Calculated properties

Calculations on the (11-20) face of Hf2CSb [No. 194] (6.8 Å film) with PBEsol yield a work function φ of 3.95 eV.

Calculations on the (10-10) face of Zr2V3Ir [No. 194] (13.3 Å film) with r²SCAN+SOC yield a work function φ of 3.61 eV.

With PBEsol, we obtain for the (001) face of FeGeO3 clinopyroxene (7.5 Å film) a work function φ of 5.01 eV.

With HSE12s+SOC, we obtain for a film with its surfaces parallel to the (110) planes of ScPt2In (about 7 Å thick, with Al for the outermost In) (remark: doubtful) a work function φ of 4.39 eV.

Calculations on the (11-20) face of Ba2Pt6GeAs [No. 166] (10.0 Å film) with r²SCAN+SOC yield a work function φ of 4.24 eV.

With BEEF-vdW, we obtain for the (110) face of Ir3CuAl4 [No. 123] (10.5 Å film) a work function φ of 5.14 eV.

Calculations on the (11-20) face of V4ZnAlC2 [No. 187] (7.2 Å film) with LDA yield a work function φ of 3.56 eV.

Calculations on the (0001) face of Pt3Ag2 [No. 166] (11.7 Å film) with TM yield a work function φ of 5.83 eV.

Calculations on the (100) face of IrCo7Ni2 [No. 12] (12.5 Å film) with HISS (remark: doubtful) yield a work function φ of 4.19 eV.

With HSE06, we obtain for a film with its surfaces parallel to the (110) planes of TiPt2Al (about 8 Å thick, with Sn for the outermost Al) a work function φ of 4.39 eV.

With r²SCAN+SOC, we obtain for the (110) face of Ca5ZnIn4 [No. 123] (5.3 Å film) (remark: doubtful: the cells may differ in a second way, such as a distortion that only some of them made, so their differences needn't come from the stated change) a work function φ of 2.98 eV.

Calculations on the (11-20) surface of Zr2AlN [R-3m] (6.4 Å film) with optB88-vdW yield a work function φ of 2.73 eV.

With MVS, we obtain for the (100) face of YTi2Ir2 [No. 139] (4.2 Å film) a work function φ of 3.80 eV.

Calculations on the (101) face of Sc5ZrAu4 [No. 123] (9.8 Å film) with LDA yield a work function φ of 3.97 eV.

With r²SCAN+SOC, we obtain for the (11-20) face of AlNbC2 [No. 166] (9.3 Å film) a work function φ of 4.32 eV.

With r²SCAN+SOC, we obtain for the (10-10) surface of Zr6CuAs2 [P-62m] (12.8 Å film) a work function φ of 3.66 eV.